| Formula | Symmetry | Case | Theory | Remark | Result |
|---|---|---|---|---|---|
| β-Ga₂O₃ | - | H interstitial adjacent to Zn at the Ga position, 4-coordinate Ga site, mean Ga–O bond length 1.84 Å, spin-only moments 1 μB (charge +1) and 0 μB (charge 0) | HISS | this method missed its lab check | (+/0) level relative to the valence band maximum 1.21 eV; donor ionization energy (+/0) 4.18 eV |
| ordered Mg₀.₂₅Zn₀.₇₅Se | P4̄3m, #215 | In at the Mg position, ordered alloy | DD-RSH-CAM | a lower state may be missing; a charge may not be stable; this method missed its lab check | (+/-) level relative to the valence band maximum 3.33 eV; (+/-) level's depth below the conduction band minimum 0.04 eV |
| ordered In₀.₂₅Al₀.₇₅P | P4̄3m, #215 | Ti at the In position, ordered alloy | DD-RSH-CAM | less sure for a partly filled d or f shell; this method missed its lab check | (+/0) level relative to the valence band maximum 0.78 eV; donor ionization energy (+/0) 1.77 eV; acceptor ionization energy (0/-) 1.98 eV; (0/-) level's depth below the conduction band minimum 0.57 eV |
| HfSiO4 | I41/amd | B on Si's site, net spin 2 μB at charge +1 and 1 μB at charge 0 | HISS | the same atoms are lower as another defect; this method missed its lab check | (+/0) level relative to the valence band maximum 1.22 eV; donor ionization energy (+/0) 6.99 eV |
| low quartz (SiO₂) | - | Zr at the Si position adjacent to Zr at the Si position, spin magnetic moments of 0 and 1 μB in charge states 0 and -1, respectively, metastable in charge state -1 | DFT (r2SCAN) | the same atoms are lower as another defect; the pair isn't bound at some charges; this method missed its lab check | acceptor ionization energy (0/-) 6.58 eV; (0/-) level's depth below the conduction band minimum 0.03 eV |
| monolayer 1T-PtSe₂ (free-standing) containing NO_Se | - | - | dielectric-dependent range-separated hybrid r2SCAN | depends on the cell's size; such values missed their lab check | acceptor ionization energy (0/-) 1.86 eV; (0/-) level's depth below the conduction band minimum 0.61 eV; CTL (0/-1) w.r.t. vacuum -4.58 eV |
| zinc blende GaAs | - | Mo interstitial, M_tot = 1 μ_B at q = +1, M_tot = 0 μ_B at q = 0 | DFT (r2SCAN) | this method missed its lab check | (+/0) level relative to the valence band maximum 0.63 eV; donor ionization energy (+/0) 0.33 eV |
| c-BN | - | N monovacancy adjacent to Mg at the B position, lowest-energy configuration for each charge state | hybrid DFT (HSE06) | not checked against measurements | (+/0) level relative to the valence band maximum 0.99 eV; pressure derivative of the (+1/0) level position above the valence-band maximum -12 meV/GPa; pressure coefficient of the energy separation from the (+1/0) level up to the CBM 15 meV/GPa |
| diamond cubic Si | - | substitutional Te adjacent to substitutional Pt, M_tot = 0 μ_B at q = +2, M_tot = 1 μ_B at q = +1 | HISS | this method missed its lab check | (2+/+) level relative to the valence band maximum 0.35 eV; (2+/+) level's depth below the conduction band minimum 1.07 eV |
| ordered Hf₀.₅Zr₀.₅O₂ | Pc, #7 | H interstitial adjacent to Mg at the Hf position, spin magnetic moments of 1 and 0 μB in charge states 0 and -1, respectively, metastable in charge state 0 | DD-r2SCAN | one charge is never the lowest (negative U); the host itself traps this carrier about as well | acceptor ionization energy (0/-) 1.05 eV; (0/-) level's depth below the conduction band minimum 5.28 eV |
| wurtzite GaN | P6₃mc, #186 | P at the N position adjacent to Ca at the Ga position, spin magnetic moments of 1 and 0 μB in charge states +2 and +1, respectively, metastable in charge state +2 | DFT (r2SCAN) | it has rearranged away from the named sites; one charge is never the lowest (negative U); one charge would lose its carrier to a band; this method missed its lab check | (2+/+) level relative to the valence band maximum -0.36 eV; (2+/+) level's depth below the conduction band minimum 2.73 eV |
| monoclinic ZrO2 | P21/c | Au on Zr's site, net spin 0 μB at charge -1 and 1 μB at charge -2 | DFT (r2SCAN) | this method missed its lab check | (-/2-) level relative to the valence band maximum 2.64 eV; (-/2-) level's depth below the conduction band minimum 1.51 eV |
| cubic CdTe | - | F at the Te position | DD-RSH-CAM | spin-orbit coupling matters here, and is left out; this method missed its lab check | (+/-) level relative to the valence band maximum 1.51 eV; (+/-) level's depth below the conduction band minimum 0.45 eV |
| hexagonal La₂O₃ | - | Fe at the La position | r2SCAN with HSE06 band edges | less sure for a partly filled d or f shell; r2SCAN misplaces the host's 4f levels; a charge may not be stable; the host's gap may be too narrow; this method missed its lab check | (2-/3-) level relative to the valence band maximum 5.02 eV; (2-/3-) level's depth below the conduction band minimum 0.26 eV |
| alpha-Al₂O₃ | R3̄c, #167 | Nb at the Al position, M_tot = 2 μ_B at q = 0, M_tot = 3 μ_B at q = -1 | hybrid DFT (HSE06) | - | acceptor ionization energy (0/-) 6.18 eV; (0/-) level's depth below the conduction band minimum 1.94 eV |
| wurtzite ZnO | - | O monovacancy adjacent to Mg at the Zn position, M_tot = 1 μ_B at q = +1, M_tot = 0 μ_B at q = 0 | DD-r2SCAN | one charge is never the lowest (negative U); the pair isn't bound at some charges | (+/0) level relative to the valence band maximum 2.06 eV; donor ionization energy (+/0) 1.29 eV |
| 2H-AlN | - | Pt at the Al position, M_tot = 1 μ_B at q = -2, M_tot = 0 μ_B at q = -3 | HISS | this method missed its lab check | (2-/3-) level relative to the valence band maximum 4.92 eV; (2-/3-) level's depth below the conduction band minimum 1.70 eV |
| tetragonal BaTiO3 | P4mm | Ag on Ba's site | DD-RSH-CAM | the perfect host is probably unstable at 0 K; less sure for a partly filled d or f shell; this method missed its lab check | (+/-) level relative to the valence band maximum 1.26 eV; (+/-) level's depth below the conduction band minimum 3.05 eV |
| cubic SrTiO3 | Pm-3m | Bi on Sr's site | DD-RSH-CAM + a hydrogenic model with r2SCAN's band mass | spin-orbit coupling matters here, and is left out | (+/0) level relative to the valence band maximum 4.27 eV; donor ionization energy (+/0) 0.00 eV |
| Nb substituting for Mo next to O substituting for Te in free-standing single-layer 2H-MoTe₂ | - | - | hybrid DFT (HSE06) | the carrier is lower when delocalised; such values missed their lab check | (+/0) level relative to the valence band maximum -0.24 eV; donor ionization energy (+/0) 1.81 eV; CTL (+1/0) w.r.t. vacuum -5.45 eV |
| In atom inserted into amorphous Ta₃N₅ | - | energetically preferred site of each cell, arithmetic mean over cells | HSE06 on r2SCAN geometries | not checked against measurements; a learned potential made the glass; charge or spin leaves the guest in some cells; a charge between them is left out, as it didn't stay on the guest | (3+/+) level relative to the valence band maximum 1.81 eV |
| ordered Mg₀.₇₅Cd₀.₂₅Te | P4̄3m, #215 | As at the Mg position, ordered alloy | r2SCAN+rVV10 with HSE06 band edges | spin-orbit coupling matters here, and is left out; a charge may not be stable; the host's gap may be too narrow | (-/2-) level relative to the valence band maximum 2.69 eV; (-/2-) level's depth below the conduction band minimum 0.06 eV |
| InGaZnO₄ | P2/m, #10 | In monovacancy adjacent to Al at the Zn position, ordered-cation cell, In site, coordination number 6 (O), d_avg = 2.19 Å, M = 1 μB (q = -1), M = 0 μB (q = -2) | DD-r2SCAN | - | (-/2-) level relative to the valence band maximum 1.97 eV; (-/2-) level's depth below the conduction band minimum 2.11 eV |
| 4H-SiC | P6₃mc, #186 | Ge at the Si position adjacent to B at the C position, lowest-energy configuration for each charge state | DD-r2SCAN | the spin is unsure; not checked against measurements | (+/0) level relative to the valence band maximum 0.33 eV; pressure derivative of the (+1/0) level position above the valence-band maximum 1 meV/GPa; pressure coefficient of the energy separation from the (+1/0) level up to the CBM 2 meV/GPa |